Computed values

At the r2SCAN with half a core hole level, an O atom (neighbours In at 2.02 Å (which has 6 O), In at 2.07 Å (5 O), In at 2.14 Å (6 O)) in amorphous In-Ga mixed oxide with a molar In-to-Ga ratio of 2:1 (no defects, quench #2, broadening = 1 eV, energy calibrated to expt. ZnO peak) (remark: such values missed their lab check; a learned potential made the glass) shows an onset of the O K-edge absorption (where the cross-section reaches 0.25 Mb) of 531.39 eV, a centroid of the O K-edge absorption (over 528 to 548 eV) of 538.58 eV, a peak energy of the O K-edge absorption (1st of 3 peaks) of 532.8 eV, a peak energy of the O K-edge absorption (2nd of 3 peaks) of 537.0 eV and a peak energy of the O K-edge absorption (3rd of 3 peaks) of 540.3 eV. According to LAK with a full core hole on r2SCAN geometries, an O atom (neighbours Zn at 1.91 Å (which has 4 O), Zn at 1.92 Å (4 O), Zn at 2.10 Å (5 O), In at 2.18 Å (6 O)) in amorphous In-Zn mixed oxide with a molar In-to-Zn ratio of 1:5 (no defects, quench #4, broadening = 1 eV, energy calibrated to expt. ZnO peak) (remark: such values missed their lab check; a learned potential made the glass) has an onset of the O K-edge absorption (where the cross-section reaches 0.25 Mb) of 531.99 eV, a centroid of the O K-edge absorption (over 528 to 548 eV) of 538.51 eV, a peak energy of the O K-edge absorption (1st of 3 peaks) of 534.5 eV, a peak energy of the O K-edge absorption (2nd of 3 peaks) of 539.8 eV and a peak energy of the O K-edge absorption (3rd of 3 peaks) of 542.4 eV.